compound & system & functional & remark & isotropic ²⁷Al hyperfine coupling a [MHz] & axial ²⁷Al hyperfine coupling b (A∥ = a + 2b) [MHz] \\
\hline
AlN (aluminium nitride) & (Si_Al–Ti_Al) defect complex, charge 0, spin 1, about C1 symmetry, nucleus: Al with 4 N at 1.85 to 1.91 Å, 2.95 Å from the atom with the most spin & PBEsol on HSE06 geometries & the isotropic part lacks core polarization & 11.8 & 0.42 \\